We ran ωB97M-V//ωB97X-D3(BJ) on the gas-phase dissociative electron attachment e⁻ + AsH2(OMe) → AsH(OMe) + H⁻ (remark: not checked against measurements) and found that its thermodynamic energy threshold E$_{thr}$ at 0 K is 2.18 eV.
We ran r2SCAN ΔSCF on an O atom (bonded to 3 Hf at 2.09 to 2.15 Å; 4.3 Å into the amorphous HfO2 from the electrode's outer plane) in a stack of amorphous HfO$_2$ sandwiched between TaN(001) electrodes with 4.8 additional O atoms/nm² (remark: atoms' shifts narrowly missed their lab check; one small model of the interface; the stack has a lower, rebuilt form; the shift's zero is unsure by a few tenths of an eV) and found that its O 1s CLS vs. mean BE in a-HfO$_2$ at 3–5.5 Å from the metal is -0.27 eV.